Calculated properties

Calculations on the etch step (*O)SiF(CH3)2 + HF(g) + NH3(g) → *OH + NH3(g) + SiF2(CH3)2(g) (HF breaking the last Si-O back bond, with NH3 as the proton's relay) on low-cristobalite SiO2(101) carrying 4.9 single silanol (≡Si–OH) sites per nm² (1.63 nm² cell) with HSE06-D3(BJ)//r2SCAN+rVV10 (remark: not checked against measurements; a proton is already shared or passed in the adsorbed state) yield an E(slab with both reactants co-adsorbed) − E(slab) − ΣE(isolated molecules) of -1.74 eV.